Calculated properties

Formula & Space group & Method & Cross-section at the first peak of the N K edge by the Bethe-Salpeter equation [Mb] \\
\hline
(HF)3(NF3) & P21 & the Bethe-Salpeter equation for an X-ray absorption spectrum (on r2SCAN's bands) & 25.259 \\